First-principles data

We ran HSE06 on r²SCAN geometries on an O atom (bonded to 2 Ga and 1 Zn; 2.74 Å from the defect) at interstitial H (charge -1; as a hydroxyl; nearest metals Ga at 2.2 Å, Ga at 2.5 Å, Ga at 2.7 Å, Zn at 2.8 Å and In at 3.0 Å) in amorphous InGaZnO4 (remark: such values missed their lab check; a learned potential made the glass; metals trap two of the electrons, and in HSE06 such forms are almost never as stable as charge +1; includes a lasting rearrangement of the glass) and found that its quadrupole coupling C_Q of ¹⁷O is 5.36 MHz.